{"formula": "KNaTeBr6", "sg": "P312", "case": "neutral Ar interstitial, 27-atom cell, from the pure elements", "xc": "BLYP", "remark": "doubtful: it includes the strain energy of another functional's geometry", "formation enthalpy [eV]": 0.67}
{"formula": "In₃PAsSb", "sg": "Pm", "case": "neutral P(As) defect (site 2 of 2), 24-atom host supercell", "xc": "r2SCAN", "computed occupied-unoccupied gap [eV]": 0.000}
{"formula": "Ba₄MgCuGe₄O₁₄", "sg": "P4̄", "xc": "PBEsol", "remark": "doubtful", "conduction-band effective mass [m_e]": 6.35}
{"formula": "K₂ZrF₆", "sg": "C2/c", "case": "(010) surface, d_slab = 11.4 Å", "xc": "HISS", "conduction band minimum below the vacuum level [eV]": 0.56}
{"formula": "Sr₂Cu₆As₅", "sg": "I4/mmm", "xc": "OFR2", "density of electronic states g(E) within roughly 0.4 eV on either side of the Fermi level [states/eV per atom]": 0.302}
{"formula": "Rb₂SrSnTe₄", "sg": "I4̄2m", "case": "(001) surface, d_slab = 8.0 Å", "xc": "HSE06", "nearest-neighbor distance averaged over all atoms [angstrom]": 3.025, "slab thickness between the outermost nuclei [angstrom]": 7.730, "minimum atomic pair distance r_min [angstrom]": 2.718}
{"formula": "Si7Ge", "sg": "Cm", "xc": "RPA@r²SCAN", "E_form [eV/atom]": 0.01}
{"formula": "ZrGe₂O₆", "sg": "P3̄1m", "case": "(112̄0) surface, d_slab = 9.8 Å", "xc": "HSE06", "conduction band minimum below the vacuum level [eV]": 3.25}